Simulation summary

Formula  Symmetry  Method  Remark  Result  lab value
alpha-tungsten(VI) oxide  P4/nmm  HSE06  -  energy of formation -2.12 eV per atom  WO3 (P21/c): formation enthalpy = -201.45 kcal/mol (298 K, yellow form)
silver(I) oxide (Ag$_{2}$O)  Fm-3m  r2SCAN  -  net moment 0.00 μB per atom  -
Ga$_{3}$AsP$_{2}$  P3m1  HSE06  -  theoretical least direct gap 2.13 eV  -
barium samarium nickel oxide (BaSm2NiO5)  Immm  r2SCAN  4f moments left out  net moment 0.00 μB per atom  -